DFT results

- OH-covered a-SiO2 with 4.1 OH nm⁻², reaction O-H* + O-AlMe(OiPr)* → (O)2Al(OiPr)* + CH4 (later ligand exchange; following O-H* + AlMe2(OiPr) → O-AlMe(OiPr)* + CH4; the grafted Al is bonded to one O and one OH of the surface), cell cross-section 1.45 nm² parallel to the surface: rev-vdW-DF2//r²SCAN+rVV10 (remark: r2SCAN+rVV10 missed its lab check on barriers; a higher saddle may lie on the way; one patch of a glass that a learned potential made) Ea 0.92 eV